First-principles data

HSE06 on r2SCAN geometries run on InGaZnO₄ (amorphous, quench rate = 3 K/ps), In atom (neighbours O at 2.05, 2.07, 2.10 and 2.20 Å; nearest metal Ga at 2.98 Å; 2.12 Å from the defect) at an O vacancy (charge +1; the missing O was bonded to 2 In, 1 Ga and 1 Zn; nearest metals Ga at 1.6 Å, Zn at 2.0 Å, In at 2.1 Å, In at 2.5 Å and Zn at 3.3 Å) (remark: a learned potential made the glass; this form is never the stable one in HSE06) finished: s-orbital spin population in the atom's PAW sphere = 0.017 electrons, p-orbital spin population in the atom's PAW sphere = 0.028 electrons, d-projected spin population within the atomic PAW sphere = 0.013 electrons